Simulation summary

According to PBE, La2CuScS5 (Cmc21) (no spin) has an energy of formation of -1.82 eV per atom. According to r2SCAN, NaPS₃ (C222₁) has an energy of formation of -0.69 eV per atom. According to r2SCAN, CuNa₂O₄P (Pc) has a volume of 12.5 Å³ per atom. At the r2SCAN level, chalcopyrite copper aluminum diselenide shows a density of 4.77 g/cm³ and a cohesive energy of 3.89 eV/atom. Experiment gives it a density of 4.7 g/cm³ (chalcopyrite). According to r2SCAN, LuNi₂O₄ (I4₁/a) has a shear modulus of 82 GPa and a Young's modulus of 217 GPa. According to QSGW with the vertex, Be₂PRbS (I4mm) has a band gap by QSGW with the vertex of 3.46 eV and a least direct gap by QSGW with the vertex of 3.53 eV. At the r2SCAN level, B₂FeNi (Pmmn) shows a volume of 8.0 Å³ per atom. At the r²SCAN+rVV10 level, Ru2Sb (Fm-3m) shows a density of 9.89 g/cm³, an energy above competing phases of 565 meV/atom, a cohesive energy of 4.95 eV/atom and a states at Fermi level of 1.07 per eV per atom.